trigonal Mo3NbCN3 (space group P3m1), neutral vacancy on the N sublattice (site 1 of 3), 32-atom cell | rev-vdW-DF2 | DOS near EF (about ±0.4 eV): 0.435 states/eV per atom
Hf3AlN (space group Cmcm), Cl substituting for N, 1 in 6 | DFT (PBE) | DOS near EF (about ±0.4 eV): 0.465 states/eV per atom
monoclinic ordered Hf0.5Zr1.5CSi (space group Pm) | r²SCAN+D3(BJ) | DOS near EF (about ±0.4 eV): 0.273 states/eV per atom
orthorhombic Al3Mg (space group Cmmm), substitutional Zn impurity at the Mg site, 1 in 8 | DFT (PBE) (remark: doubtful) | DOS near EF (about ±0.4 eV): 0.331 states/eV per atom
trigonal TaZrTe4 (space group P-3m1) | r2SCAN meta-GGA | DOS near EF (about ±0.4 eV): 0.453 states/eV per atom
hexagonal Au5Ba (space group P6/mmm), substitutional Ca impurity at the Ba site, 1 in 6 | DFT (PBEsol) (remark: doubtful) | DOS near EF (about ±0.4 eV): 0.361 states/eV per atom
CuGaS2 (space group R-3m), neutral Cu vacancy, 28-atom cell | r2SCAN meta-GGA | DOS near EF (about ±0.4 eV): 0.393 states/eV per atom
monoclinic Ni3PtSi4 (space group Pm) | DFT (PBE) | DOS near EF (about ±0.4 eV): 0.273 states/eV per atom
cubic FeRuSr2O6 (space group Fm-3m), substitutional Ga impurity at the Fe site, 1 in 4 | r2SCAN meta-GGA (remark: not the ground state; doubtful: the cell isn't fully relaxed) | DOS near EF (about ±0.4 eV): 0.142 states/eV per atom | near-EF spin polarization: 15.44 % | total magnetization of the cell: 25.95 μ_B | largest single-site spin moment (m_max): 3.834 μ_B
LaFe4P12 (space group Im-3), Al substituting for Fe, 12.5% Al | DFT (PBEsol) (remark: doubtful) | DOS near EF (about ±0.4 eV): 0.148 states/eV per atom
tetragonal Zr2HfN3 (space group I4/mmm) | PBE+rVV10L | DOS near EF (about ±0.4 eV): 0.308 states/eV per atom
monoclinic Ni3PtPd2Ge2Si (space group Pm) | DFT (PBE) | DOS near EF (about ±0.4 eV): 0.308 states/eV per atom | mixing energy relative to Pt3Ni3Ge2Si and Pd3Ni3Ge2Si in the Pm structure: -12.48 meV/atom
monoclinic Ta2HfGe4Si2 (space group P2) | rev-vdW-DF2 | DOS near EF (about ±0.4 eV): 0.275 states/eV per atom | mixing energy relative to Ta3Ge4Si2 and Hf3Ge4Si2 in the C222 structure: -9.884 meV/atom
Al3In (space group I4/mmm) | r2SCAN meta-GGA | DOS near EF (about ±0.4 eV): 0.393 states/eV per atom | enthalpy of mixing ΔH_mix with respect to pure I4/mmm indium and I4/mmm aluminum: 173.2 meV/atom
orthorhombic AlZrB4 (space group Pmmm), substitutional Ti impurity at the Zr site, under +1% of biaxial strain in the (001) plane ({10-10} on the underlying hexagonal axes), 1 in 4 | DFT (PBE) | DOS near EF (about ±0.4 eV): 0.188 states/eV per atom
orthorhombic PdPtSi (space group Amm2), neutral antisite Pd on the Si sublattice (next to 4 Pd and 5 Pt), 36-atom cell | r²SCAN+rVV10 | DOS near EF (about ±0.4 eV): 0.316 states/eV per atom
hexagonal ZrAl (space group P-6m2), substitutional W impurity at the Zr site, 1 in 18 | optB88-vdW | DOS near EF (about ±0.4 eV): 0.965 states/eV per atom
Pd2BiSb (space group P-6m2), neutral Sb-on-Pd antisite, 32-atom cell | r2SCAN meta-GGA | DOS near EF (about ±0.4 eV): 0.453 states/eV per atom
orthorhombic WCoP (space group Pnma) | revPBE | DOS near EF (about ±0.4 eV): 0.617 states/eV per atom
hcp Ni (space group P63/mmc), Pt substituting for Ni, 6.25% Pt | LAK | DOS near EF (about ±0.4 eV): 1.058 states/eV per atom | near-EF spin polarization: -76.05 % | total magnetization of the cell: 11.68 μ_B | largest single-site spin moment (m_max): 0.827 μ_B
CuCr2S4 (space group I41/amd), Li substituting for Cu, 1 in 4 | DFT (PBE) | DOS near EF (about ±0.4 eV): 0.419 states/eV per atom | near-EF spin polarization: 83.21 % | total magnetization of the cell: 20.12 μ_B | largest single-site spin moment (m_max): 2.715 μ_B
orthorhombic ordered Hf0.25Zr0.25Ti0.5N (space group Pmmm), neutral vacancy on the Hf sublattice, 32-atom cell | r2SCAN meta-GGA | DOS near EF (about ±0.4 eV): 0.384 states/eV per atom
NbMo (space group Cmmm), under -1.5% of biaxial strain in the (100) plane | DFT (PBE) | DOS near EF (about ±0.4 eV): 0.643 states/eV per atom
trigonal Al2NAs (space group P3m1) | RPBE+D3 | DOS near EF (about ±0.4 eV): 0.108 states/eV per atom
Ta3NbC4 (space group Cmmm), neutral Ta vacancy (site 1 of 2), 32-atom cell | r2SCAN meta-GGA | DOS near EF (about ±0.4 eV): 0.291 states/eV per atom
trigonal Sn4TaS10 (space group P-3m1) | rVV10 | DOS near EF (about ±0.4 eV): 0.175 states/eV per atom
orthorhombic Ti3TaSi4 (space group Pmmm), neutral interstitial N atom, 32-atom cell | r2SCAN meta-GGA | DOS near EF (about ±0.4 eV): 0.524 states/eV per atom
Sn2GeSi (space group Pmm2), under +0.5% of biaxial strain in the (001) plane ({001} on the underlying tetragonal axes) | DFT (PBE) | DOS near EF (about ±0.4 eV): 0.129 states/eV per atom
monoclinic Sn4AsS2Cl (space group Pm) | DFT-LDA | DOS near EF (about ±0.4 eV): 0.120 states/eV per atom
orthorhombic ordered Si0.5Ge0.5 (space group Iba2) | rVV10 | DOS near EF (about ±0.4 eV): 0.146 states/eV per atom
orthorhombic NiPt2Co (space group Cmmm) | LDA (VWN) | DOS near EF (about ±0.4 eV): 1.368 states/eV per atom | near-EF spin polarization: -40.55 % | largest single-site spin moment (m_max): 1.841 μ_B
silver subfluoride (Ag2F) (space group P-3m1), neutral vacancy on the Ag sublattice, 27-atom cell | r2SCAN meta-GGA | DOS near EF (about ±0.4 eV): 0.105 states/eV per atom